DFT results

According to scalar-relativistic r2SCAN, a homonuclear pair of neutral tin atoms in isolation (lowest-energy state found, separate α and β spatial orbitals) has a net number of unpaired spins (1.5 Å apart) of 0.00, a net number of unpaired spins (1.6 Å apart) of 0.00, a net number of unpaired spins (1.8 Å apart) of 0.00, a net number of unpaired spins (2 Å apart) of 0.00, a net number of unpaired spins (2.2 Å apart) of 2 and a net number of unpaired spins (2.4 Å apart) of 2.